[HISS] B incorporated in place of trivalent Ge (bonded to three Ge) near the interface of the HfO2/Ge(001) stack, depth 0.6 Å in the Ge, lower (001) face against HfO2, interface 2 (remark: one site in one model; not checked against measurements): passivation reaction energy (negative if exothermic) exchanging atoms with α-rhombohedral B and Ge (Fermi level at mid-gap of Ge) = 1.43 eV